interstitial Cl in a TiN(001)/a-HfO₂/TiN(001) stack, 2.3 Å from the outermost electrode layer at interface 1, areal density 8.6×10¹³ cm⁻²; r2SCAN (remark: one site in one model; the defect moves or rebonds away from this site; includes a wider rearrangement of the stack; not checked against measurements); formation energy at the electrode's Fermi level (against Cl2 molecules) -0.78 eV